Simulation summary

Task: estimate the r²SCAN result for SrMg₃Ga₂ in C2/m, No. 12.
Answer: resistivity times mean free path along worst axis 37.8 ×10⁻¹⁶ Ω m²

Q: What does r²SCAN give for Ca₂PtIn₃ in P6₃/mmc, No. 194?
A: The resistivity times mean free path along worst axis is 22.6 ×10⁻¹⁶ Ω m².

Task: estimate the r²SCAN result for La₂Mg₄IrPt in Amm2, No. 38.
Answer: resistivity times mean free path along worst axis 38.8 ×10⁻¹⁶ Ω m²

Q: What does r²SCAN give for Ag₃RuO₃F₃ in R3, No. 146?
A: The resistivity times mean free path along worst axis is 107 ×10⁻¹⁶ Ω m² and the spin polarisation of current is 100 %.

Q: What does r²SCAN give for Pd₅Pt₃ in R3̄m, No. 166?
A: The resistivity times mean free path along worst axis is 5.67 ×10⁻¹⁶ Ω m² and the spin polarisation of current is -10 %.

Task: estimate the r²SCAN result for Ca₂CuGeSi₂ in Fmmm, No. 69.
Answer: resistivity times mean free path along worst axis 101 ×10⁻¹⁶ Ω m²

Q: What does r2SCAN+rVV10 give for CaAgSb₂ in P4/nmm, No. 129?
A: The resistivity times mean free path along worst axis is 22.0 ×10⁻¹⁶ Ω m².

Q: What does r²SCAN give for ScTiAl₆ in P4/mmm, No. 123?
A: The resistivity times mean free path along worst axis is 15.8 ×10⁻¹⁶ Ω m².

Task: estimate the r²SCAN result for Y₆As₂TeS₃ in C2/m, No. 12.
Answer: resistivity times mean free path along worst axis 34.3 ×10⁻¹⁶ Ω m²

Task: estimate the r2SCAN+rVV10 result for Sr2Ga in C2/m.
Answer: resistivity times mean free path along worst axis 78.6 ×10⁻¹⁶ Ω m²

Q: What does r²SCAN give for K2NiF4-type Sr₂RuO₄?
A: The resistivity times mean free path along worst axis is 476 ×10⁻¹⁶ Ω m² and the spin polarisation of current is -100 %.

Q: What does r2SCAN+rVV10 give for Y₃SbP in Pnma, No. 62?
A: The resistivity times mean free path along worst axis is 73.8 ×10⁻¹⁶ Ω m² and the spin polarisation of current is -1 %.

Task: estimate the r²SCAN result for Y5RhAu2 in Pbam.
Answer: resistivity times mean free path along worst axis 36.1 ×10⁻¹⁶ Ω m²

Task: estimate the r²SCAN result for Sr₂Ir₄InGa₃ in P4̄m2, No. 115.
Answer: resistivity times mean free path along worst axis 45.8 ×10⁻¹⁶ Ω m²

Q: What does r²SCAN give for Fe₆GeSi in P4/mmm, No. 123?
A: The resistivity times mean free path along worst axis is 8.85 ×10⁻¹⁶ Ω m² and the spin polarisation of current is 64 %.

Q: What does r²SCAN give for Sr₂Ni₄Sn₃Ge in P4̄m2, No. 115?
A: The resistivity times mean free path along worst axis is 33.3 ×10⁻¹⁶ Ω m².

Task: estimate the r²SCAN result for Ag₈Ga₆Sn in R3̄, No. 148.
Answer: resistivity times mean free path along worst axis 13.1 ×10⁻¹⁶ Ω m²

Q: What does r²SCAN give for Co2MnAl in P4/mmm?
A: The resistivity times mean free path along worst axis is 16.0 ×10⁻¹⁶ Ω m² and the spin polarisation of current is 80 %.

Task: estimate the r2SCAN+U result for FeRu₂O₆ in P4₂/mnm, No. 136.
Answer: resistivity times mean free path along worst axis 115 ×10⁻¹⁶ Ω m²

Task: estimate the r²SCAN result for CaLaIn2 in P4/mmm.
Answer: resistivity times mean free path along worst axis 19.4 ×10⁻¹⁶ Ω m²

Q: What does r²SCAN give for Pd₅Ga₃ in Pbam, No. 55?
A: The resistivity times mean free path along worst axis is 21.0 ×10⁻¹⁶ Ω m².

Task: estimate the r²SCAN result for Sc₄In₂CN in P3̄m1, No. 164.
Answer: resistivity times mean free path along worst axis 367 ×10⁻¹⁶ Ω m²

Task: estimate the r²SCAN result for Cu₂AgAu₆ in C2/m, No. 12.
Answer: resistivity times mean free path along worst axis 11.5 ×10⁻¹⁶ Ω m²

Q: What does r²SCAN give for ScHf₃Ni₁₂ in P4/mmm, No. 123?
A: The resistivity times mean free path along worst axis is 38.3 ×10⁻¹⁶ Ω m².